r²SCAN predicts that CaSr₃S₄ (Cmmm) has a formation energy of -2.45 eV/atom.

r²SCAN gives ScDyCaSe₄ (P2/m) a formation energy of -2.15 eV/atom.